| Compound | Symmetry | Case | Theory | Remark | Result |
|---|---|---|---|---|---|
| gallium monoselenide | - | neutral Ga monovacancy in a sheet, 64-atom simulation cell | LDA | doubtful | electron affinity 5.79 eV |
| monoclinic InAlGa2As2Sb2 | Pm | - | PBEsol | - | mean distance from Ga to its 4 nearest neighbours 2.569 Å; mean distance from Al to its 4 nearest neighbours 2.566 Å |